DFT-PBEsol gives the (110) surface of Pt4Ni (space group I4/m) (12.9 Å film) a net magnetization of 0.24 μB/atom.
DFT (LDA) predicts that the magnesium silver bismuth selenide MgAg<sub>5</sub>Bi<sub>2</sub>Se<sub>8</sub> (space group P-42m) (intermediate defect pair) (remark: doubtful: it includes the strain energy of another functional's geometry) has a pairwise interaction energy ΔE<sub>int</sub> (positive = repulsive) of 0.046 eV.
DFT (LDA) predicts that neutral chromium on the thallium site (Cr<sub>Tl</sub>) in thallium chromium lead oxide Tl<sub>2</sub>Cr<sub>2</sub>PbO<sub>8</sub> (space group R-3m) (calculated in a cell of 26 atoms) has a net spin magnetic moment per cell of 5 μB and a maximum atom-resolved spin moment of 3.014 μB.
DFT (LDA) gives a neutral missing tin atom (v<sub>Sn</sub>) (site 4 of 4) in tin germanide Sn<sub>2</sub>Ge<sub>3</sub> (space group Cm) (calculated in a cell of 30 atoms) a density of electronic states g(E) within roughly 0.4 eV on either side of the Fermi level of 0.250 states/eV per atom.
DFT (r2SCAN) gives the titanium tantalum niobium germanide Ti<sub>3</sub>Ta<sub>2</sub>NbGe<sub>4</sub> (space group Amm2) a theoretical E<sub>g</sub> of 0.00 eV.
DFT (LDA) predicts that a (110)-oriented surface of strontium calcium zinc arsenide SrCaZnAs<sub>2</sub> (space group Cmc2<sub>1</sub>) (8.2 Å thick) has an electron affinity (EA) of 2.48 eV.
vdW-DF2 predicts that a sheet of Zr2Sn2S7Se (space group Pm) (1 layer) has an average electron effective mass of 0.44 m_e.
r²SCAN+D3(BJ)-ATM gives Hf1 S9 Se1 Sn4 (space group Cm) (remark: doubtful) a hole eff. mass (directional harmonic avg.) of 0.482 m_e.
HISS gives the zirconium titanium carbide ZrTi<sub>5</sub>C<sub>6</sub> (space group C2/m) a density of electronic states g(E) within roughly 0.4 eV on either side of the Fermi level of 0.089 states/eV per atom.
DFT-PBEsol predicts that a neutral Li interstitial in EuCl2 (space group Pnma) (24-atom cell) has a net spin magnetic moment per cell of 57 μB and a maximum atom-resolved spin moment of 6.951 μB.
rVV10 gives a neutral N vacancy (site 3 of 5) in In6N5As (space group P3m1) (36-atom cell, from the pure elements) (remark: doubtful: it includes the strain energy of another functional's geometry) an E<sub>form</sub> of 1.36 eV.
OFR2 gives Y4RuIr2 (space group R-3m) a theoretical E<sub>g</sub> of 0.00 eV.